Calculated properties

the reaction MoO2Br2* + H* → MoO2Br* + HBr* on Mo(110) precovered with 5.3 H per nm², 1.12 nm² cell | optB88-vdW//rev-vdW-DF2 (remark: the same calculation in rev-vdW-DF2 missed its lab check on clean surfaces' barriers; it may split as it lands; no saddle, and the path may rise further) | proposed-path barrier height with the reactants adsorbed far apart as the zero of energy: 2.50 eV